{"formula": "Sr2Al", "sg": "C2/m", "xc": "r²SCAN", "plasma frequency [eV]": 1.49, "r.m.s. Fermi speed [×10⁵ m/s]": 2.76, "resistivity–mean free path product (ρλ) [×10⁻¹⁶ Ω m²]": 66.3, "min. plasma freq. [eV]": 1.21, "largest principal plasma frequency [eV]": 1.81, "product of bulk resistivity and mean free path (ρ0λ) along the optimal axis [×10⁻¹⁶ Ω m²]": 49.4}
{"formula": "ordered LaSn₀.₂₅Si₀.₇₅", "sg": "Cm, monoclinic", "xc": "r²SCAN", "plasma frequency [eV]": 2.13, "r.m.s. Fermi speed [×10⁵ m/s]": 2.81, "resistivity–mean free path product (ρλ) [×10⁻¹⁶ Ω m²]": 32.5, "min. plasma freq. [eV]": 2.00, "largest principal plasma frequency [eV]": 2.31, "product of bulk resistivity and mean free path (ρ0λ) along the optimal axis [×10⁻¹⁶ Ω m²]": 28.6}